Simulation summary

[PET-OMAD-S (machine-learned potential)] ZnAl₂O₄ spinel: direction-averaged lattice contribution to the thermal conductivity at room temperature = 24.74 W/(m·K), direction-averaged lattice contribution to the thermal conductivity at room temperature with every element isotopically pure = 25.41 W/(m·K); vs experimental value: thermal conductivity 27.3 W/(m K) (ceramic, 97.0% dense, xenon flash)
[PET-MAD-S 1.6 (machine-learned potential)] MgZnO₂ [#187]: direction-averaged lattice contribution to the thermal conductivity at room temperature = 30.27 W/(m·K), κ_lat ⊥ c at room temperature = 23.76 W/(m·K), lattice thermal conductivity in the c direction at room temperature = 43.30 W/(m·K), direction-averaged lattice contribution to the thermal conductivity at room temperature with every element isotopically pure = 31.64 W/(m·K)